DFT results

Q: What does PBE give for AgHgF8 (P-1)?
A: The density is 4.33 g cm⁻³ and the E_coh per atom is 2.06 eV/atom.

Q: What does r2SCAN+rVV10 give for KOs2O5F (I41md, no. 109)?
A: The density is 6.54 g cm⁻³, the energy relative to competing phases is 59 meV per atom and the E_coh per atom is 5.17 eV/atom.

Task: estimate the r2SCAN+U result for KNi2F6 (Fm-3m).
Answer: density 3.87 g cm⁻³, energy relative to competing phases 69 meV per atom and density of states at the Fermi level 0.14 per eV per atom

Task: estimate the r2SCAN result for BaNiSb2 (Pmma).
Answer: density 5.81 g cm⁻³, energy relative to competing phases 169 meV per atom, E_coh per atom 3.52 eV/atom and density of states at the Fermi level 0.04 per eV per atom

Q: What does PBE give for ErRh2Cd (Fm-3m)?
A: The density is 11.22 g cm⁻³, the energy relative to competing phases is -5 meV per atom and the density of states at the Fermi level is 0.58 per eV per atom.

Q: What does r2SCAN give for BaCaCuHgO4 (P4mm, no. 99)?
A: The density is 6.23 g cm⁻³, the energy relative to competing phases is 77 meV per atom and the E_coh per atom is 4.30 eV/atom.

Q: What does r2SCAN give for ZrRhSi (Pnma)?
A: The density is 7.69 g cm⁻³, the energy relative to competing phases is -81 meV per atom, the E_coh per atom is 6.43 eV/atom and the density of states at the Fermi level is 0.61 per eV per atom.

Q: What does r2SCAN give for LaCu4Si2 (Cmmm)?
A: The density is 6.87 g cm⁻³, the energy relative to competing phases is 44 meV per atom, the E_coh per atom is 4.52 eV/atom and the density of states at the Fermi level is 0.29 per eV per atom.

Task: estimate the r2SCAN result for Ra3MoO6 (P-1, no. 2).
Answer: density 8.18 g cm⁻³ and E_coh per atom 5.38 eV/atom

Q: What does r2SCAN give for Ta2O3Br4 (I4132, no. 214)?
A: The density is 4.01 g cm⁻³ and the E_coh per atom is 5.28 eV/atom.

Task: estimate the r2SCAN+U result for CoFeGaO4 (Imma, no. 74).
Answer: density 5.63 g cm⁻³ and energy relative to competing phases 26 meV per atom

Q: What does r2SCAN give for wolframite-type ScTaO4 (P2/c, no. 13)?
A: The density is 6.89 g cm⁻³, the energy relative to competing phases is -71 meV per atom and the E_coh per atom is 7.37 eV/atom.

Q: What does r2SCAN give for RbTlTe2 (I-4, no. 82)?
A: The density is 6.00 g cm⁻³, the energy relative to competing phases is 32 meV per atom and the E_coh per atom is 2.49 eV/atom.

Q: What does r2SCAN give for Ba2MgF6 (Fm-3m, no. 225)?
A: The density is 5.16 g cm⁻³, the energy relative to competing phases is 64 meV per atom and the E_coh per atom is 5.24 eV/atom.

Q: What does r2SCAN give for KTaSe3 (Pna21, no. 33)?
A: The density is 5.33 g cm⁻³, the energy relative to competing phases is -18 meV per atom and the E_coh per atom is 4.39 eV/atom.

Q: What does r2SCAN give for ReCoOs (Ama2, no. 40)?
A: The density is 18.45 g cm⁻³, the energy relative to competing phases is 69 meV per atom, the E_coh per atom is 6.79 eV/atom and the density of states at the Fermi level is 0.42 per eV per atom.

Task: estimate the r2SCAN+rVV10 result for Cs2SnI2Cl2 (Fmm2, no. 42).
Answer: density 4.05 g cm⁻³ and E_coh per atom 3.11 eV/atom

Task: estimate the r2SCAN+U result for VReF6 (R3).
Answer: density 5.45 g cm⁻³ and energy relative to competing phases 110 meV per atom

Q: What does r2SCAN give for RhGeAs (Pmn21, no. 31)?
A: The density is 8.20 g cm⁻³, the energy relative to competing phases is 41 meV per atom, the E_coh per atom is 4.49 eV/atom and the density of states at the Fermi level is 0.23 per eV per atom.

Q: What does PBE give for C15 NdIr2?
A: The density is 15.43 g cm⁻³, the energy relative to competing phases is -120 meV per atom and the density of states at the Fermi level is 0.47 per eV per atom.

Q: What does r2SCAN+U give for CaMoF6 (P-1, no. 2)?
A: The density is 2.99 g cm⁻³.

Task: estimate the PBE result for CrNiAs (P-62m, no. 189).
Answer: density 7.63 g cm⁻³, energy relative to competing phases 13 meV per atom, E_coh per atom 4.15 eV/atom and density of states at the Fermi level 0.44 per eV per atom

Q: What does r2SCAN give for Ba2ScPaO6 (C2/m, no. 12)?
A: The density is 6.88 g cm⁻³ and the E_coh per atom is 6.80 eV/atom.

Q: What does r2SCAN+rVV10 give for AgTiVSe4 (P2/m, no. 10)?
A: The density is 5.84 g cm⁻³, the energy relative to competing phases is 37 meV per atom, the E_coh per atom is 4.31 eV/atom and the density of states at the Fermi level is 0.21 per eV per atom.